Calculated properties

Formula & Space group & Case & Functional & Valence-band conductivity effective mass based on HSE06 bands [m_e] \\
\hline
Al2 Be1 P4 Si1 & Pc & carriers: holes & a thermal average over PBEsol's bands (fitted to HSE06's, with spin-orbit coupling) & 0.796 \\